Simulation summary

Compound & System & Functional & Remark & Result \\
\hline
Rh/Ru/Rh trilayer of fcc Rh(111) and hcp Ru(0001), the Ru being 2 atomic planes thick & bottom → top, strain ε_max = 0.4%, 0° between close-packed rows, aligned leads & RPBE & the same calculation in r2SCAN missed its lab check; an idealized interface & work of adhesion between the ruthenium and the upper rhodium 4.29 J/m^2 \\
fcc Rh(111)/FeB-type TiSi(010) interface & from bottom to top, interface supercell of 15:3 surface cells, strain no more than 1.9%, close-packed rows 8° off those of the crystal before & PBEsol & the same calculation in r2SCAN missed its lab check; an idealized interface; a lower structure may exist & interfacial work of adhesion, TiSi overlayer on Rh 4.79 J/m^2 \\
coincidence interface of Rh(111) with N-terminated TiN(111) & periodic interface cell with 16:13 surface cells, 13.9° between the lattices, TiN strain -0.4% × -0.4% & PBEsol & the same calculation in r2SCAN missed its lab check; an idealized interface & work of adhesion (W_adh) 2.64 J/m^2 \\
hcp Ru(0001) / N-terminated rocksalt TiN(111) (7 atomic planes) / hcp Ru(0001) & stacking sequence from the bottom, 9:7:9 surface-cell match, coherency strain at most 1.6%, relative azimuthal rotation of close-packed rows between neighbours 19° then 19° & r²SCAN & this method missed its lab check; an idealized interface & interface work of adhesion, TiN/top Ru 2.58 J/m^2 \\
fcc Cu(111)/Ta-terminated NaCl-type TaN(111) (3 atomic layers)/fcc Cu(111) stack & stack listed bottom to top, 13:9:13 surface unit cells, maximum strain 1.5%, twist between close-packed rows of successive crystals 14° then 14°, leads twinned & r²SCAN & this method missed its lab check; an idealized interface & interface work of adhesion, TaN/top Cu 4.01 J/m^2 \\
Ti-terminated rock-salt TiN(111) / C54 TiSi2(001) junction & bottom layer first, surface-cell ratio 7:3, at most 2.3% strain, each crystal's close-packed direction rotated by 18° relative to that of the one below, lattice parameters ordered a < b < c & RPBE & the same calculation in r2SCAN missed its lab check; an idealized interface & work of adhesion Wad of the TiN (lower)/TiSi2 (upper) interface 3.36 J/m^2 \\
fcc Ir(111)/NaCl-type TaC(001) (4 atomic layers)/fcc Ir(111) stack & bottom-to-top order, 15:10:15 commensurate interface supercell (surface cells per layer), max. strain 2.4%, layer-to-layer twist of close-packed rows 4°, then 4°, top and bottom electrodes aligned & r²SCAN & this method missed its lab check; an idealized interface & work of adhesion per unit area between the lower iridium crystal and TaC 2.89 J/m^2; interface work of adhesion, TaC/top Ir 2.65 J/m^2 \\
B20 CoSi(001) / 4 atomic planes of hcp Ru(0001) / B20 CoSi(001) junction & stacking sequence from the bottom, 5:15:5 surface-cell match, coherency strain at most 1.7%, relative azimuthal rotation of close-packed rows between neighbours 3° then 3° & r²SCAN & this method missed its lab check; an idealized interface & work of adhesion of the interface between Ru and the upper CoSi 3.61 J/m^2 \\